Calculated properties

When Sc replacing Al at the coincidence heterointerface of Al3Sc(111) and the Ti-terminated (111) face of TiN (most stable site, one antisite atom per 0.87 nm², matched at 1:4 surface cells, rotated by 0°, TiN strained by -3.4% and -3.4%) is calculated with r²SCAN (remark: an idealized interface, with no sites tried inside the TiN), the shortest Sc-Sc bond length at the antisite atom is 2.87 Å, the smallest Sc-Al interatomic spacing involving the antisite atom is 2.89 Å, the Sc-antisite magnetic moment (Hirshfeld) is 0.00 μB and the Voronoi atomic volume of the antisite Sc atom is 17.9 Å3.